film of tetragonal ZnSiAs2(110) on tetragonal CuInS2(110)
functional: r2SCAN+rVV10
W_sep: 1.55 J m-2
d_min across the interface: 2.21 angstrom
interface dipole: 0.05 eV